First-principles data

At the GGA-PBEsol level, wurtzite AlN (P63mc) (uniaxial strain ∥ [0001]: +1%, transverse dimensions constant) shows an E_strained − E_unstrained of 1.155 meV atom⁻¹ and an axial stress under uniaxial loading (tensile positive) of 3.538 GPa. At the PET-OMat-S+D3(BJ) (machine-learned potential) level, MgTe (F-43m) (-2.4% uniaxial strain along [001]) shows an E_strained − E_unstrained of 0.579 meV atom⁻¹ and an axial stress under uniaxial loading (tensile positive) of -0.281 GPa.